## ordered Ga0.5Al1.5BN3 in P3m1, under an applied pressure of 10 GPa
DFT (PBEsol) results
volume: 8.8 Å³ per atom

## K3AuSn4 in Pmmn
HSE06 hybrid DFT results
volume: 37.1 Å³ per atom